According to DFT-PBEsol, AsGa$_{2}$N in P3m1 has a cell volume per atom of 16.6 Å³ per atom. At the DFT-PBEsol level, Cu$_{3}$Ta in Fm$\bar{3}$m shows a cell volume per atom of 12.9 Å³ per atom. According to PBEsol+DMFT, Sc3Co2Pd in P4/mmm has a maximum PM-phase persistent d-shell moment of 0.327 Bohr magnetons, a maximum instantaneous local moment of a d shell of 1.439 Bohr magnetons and a quasiparticle mass enhancement 1/Z of 1.514. According to PBEsol+DMFT, GaIrLiNb in F$\bar{4}$3m has a maximum PM-phase persistent d-shell moment of 0.062 Bohr magnetons and a maximum instantaneous local moment of a d shell of 1.710 Bohr magnetons. At the DFT-r2SCAN level, Ba2CuZn in R3m (at 4.5 GPa) shows a cell volume per atom of 27.7 Å³ per atom. At the optB88-vdW level, CuGe$_{2}$LaSi in I4mm shows a density of states within about 0.2 eV of the Fermi energy of 0.343 states/eV per atom. At the WC level, Cs$_{2}$O$_{5}$S$_{2}$ in P1 shows a computed band gap of 3.81 eV. At the DFT-HSE06 level, M-yttrium tantalate in C2/c shows a lowest Γ-point phonon frequency excluding acoustic modes (imaginary reported as negative) of 116.9 cm-1. At the HSE12 level, Al$_{3}$MgSr in I$\bar{4}$m2 shows a density of states within about 0.2 eV of the Fermi energy of 0.212 states/eV per atom, a Hill-averaged shear modulus G$_{H}$ of 40.50 GPa, a VRH-averaged elastic modulus E of 96.29 GPa, an elastic stiffness constant C$_{11}$ of 88.10 GPa, an elastic stiffness constant C$_{12}$ of 32.92 GPa and an elastic stiffness constant C$_{13}$ of 27.40 GPa. At the DFT-HSE06 level, SrNiAuCd in R3m shows a lowest Γ-point phonon frequency excluding acoustic modes (imaginary reported as negative) of 67.30 cm-1. At the DFT-HSE06 level, ordered AlP$_{0.2}$As$_{0.6}$Sb$_{0.2}$ in R3m shows a computed band gap of 1.04 eV. According to DFT-r2SCAN, CdHgMg$_{2}$Te$_{6}$Zn$_{2}$ in P2 has a cell volume per atom of 29.1 Å³ per atom. At the DFT-r2SCAN level, BaMg4Ge2Si in P4/mmm shows a lowest Γ-point phonon frequency excluding acoustic modes (imaginary reported as negative) of 79.97 cm-1. According to SevenNet-l3i5 (machine-learned potential), VAg3 in Pm-3m has a longitudinal wave velocity of the polycrystalline aggregate of 3.942 km s⁻¹, a S-wave velocity of the polycrystalline material of 1.942 km s⁻¹ and a Debye temperature derived from elastic moduli of 248.9 K. At the DFT-PBEsol level, MgCdSSe in R3m shows a computed smallest valence-to-conduction band gap at the same k-point of 1.295 eV. According to PET-OMat-S (machine-learned potential), In$_{4}$P$_{5}$Y in I$\bar{4}$m2 has an elastic stiffness constant C$_{44}$ of 13.47 GPa, a Hill-averaged Poisson ratio of 0.359, a longitudinal wave velocity of the polycrystalline aggregate of 4.342 km s⁻¹, a S-wave velocity of the polycrystalline material of 2.037 km s⁻¹ and a Debye temperature derived from elastic moduli of 226.4 K.